formula & functional & remark & defect segregation energy, E$_{seg}$, from the NiSi$_2$ bulk to the boundary (negative for attraction) [eV] \\
\hline
diffusion of the pair of substitutional Cl and a vacancy on Si sites along the Σ11 (113)[1-10] symmetric tilt grain boundary in fluorite NiSi2 & DFT-PBEsol & not checked against measurements & -1.07 \\